DFT results

## Y2GeCl2 (P-3m1), sheet, 2 layers
LDA results
ionization energy: 4.73 eV

## KIrS2, (11-20) film, about 11 Å thick (on the ordered crystal's own axes)
optPBE-vdW results
ionization energy: 3.59 eV

## hafnium oxide (HfO₂) (#31), (100) slab, thickness t = 6.8 Å
HSE06 results
ionization energy: 6.72 eV

## Ga3AlSeTe5 (Cm), (010) surface, 6.2 Å film
LDA results
ionization energy: 5.30 eV

## BeZn2Te3, (100) film, about 8 Å thick ({110} on the underlying cubic axes), with Se for the outermost Te
PBEsol results
ionization energy: 5.44 eV

## SrSn₅Te₆ (#12), (010) slab, thickness t = 13.5 Å
HISS results
ionization energy: 5.13 eV

## CoRe2O8 (P-3m1), sheet, 1 layer
HSE06 results
ionization energy: 8.36 eV

## BaGeP₂ (#122), (110) slab, thickness t = 20.3 Å
r²SCAN results
ionization energy: 3.84 eV

## In₃Ga₃Se₄Te₂ (#8), 2D sheet, number of layers: 1
r²SCAN+D3(BJ) results
remark: doubtful
ionization energy: 5.68 eV

## Cd₄HgSe₅ (#160), (112̄0) slab, thickness t = 6.5 Å
MGGAC results
ionization energy: 6.12 eV

## Li₂Ba₂SbBi (#187), (112̄0) slab, thickness t = 7.4 Å
HSE06 results
ionization energy: 3.57 eV

## WMo₂Se₆, neutral Se on the Mo site (SeMo) (site 1 of 2) in a sheet, 27-atom host supercell
PBEsol results
ionization energy: 4.83 eV